formula, symmetry, case, method, cell volume per atom [Å3/atom]
Al₃PtNb₂, No. 65, +2% (001) biaxial strain, BEEF-vdW, 16.5
cesium hydrogen sulfide, No. 11, +1% (010) biaxial strain, PET-OMAD-S (machine-learned potential), 29.7
Cu₆AsN, No. 225, -, SOGGA11, 19.1
Ga₂AgCuZr₈, No. 89, -, HSE06 hybrid DFT, 20.3